Computed values

formula, space group, functional, result, experiment
Ba2ScVO6, No. 166, DFT-HSE06, calculated bandgap energy 2.8 eV, -
CaCo2Os2B4, No. 81, DFT-PBE, formation energy from the elements -0.4 eV atom⁻¹, -
Fe2TiAl, Fm-3m, DFT-r2SCAN, "maximum local magnetic moment 1.88 Bohr magnetons; μ_0M_s 0.27 T; abs((N_↑ − N_↓)/(N_↑ + N_↓)) at EF 67 %; lowest energy among non-FM spin configurations, referenced to FM 43 meV per magnetic atom", Fe2TiAl (phase not stated): saturation moment per atom 0.0275 μB (4.2 K)
TlThF5, No. 12, DFT-r2SCAN, crystal density 7.33 g/cc; decomposition energy (negative if stable) 40 meV per atom; atomisation energy per atom 5.50 eV atom⁻¹, -
Ra2LaBiO6, No. 148, DFT-r2SCAN, crystal density 8.45 g/cc; decomposition energy (negative if stable) -100 meV per atom; atomisation energy per atom 5.17 eV atom⁻¹, -
MgMnFe2As2, No. 99, DFT-r2SCAN, cell volume per atom 15 A^3/atom, -
Cs2BeMn2S4, No. 134, r2SCAN+rVV10, cell volume per atom 25 A^3/atom, -
MgCr2Te4, No. 227, r2SCAN+rVV10, maximum local magnetic moment 3.17 Bohr magnetons; μ_0M_s 0.36 T, -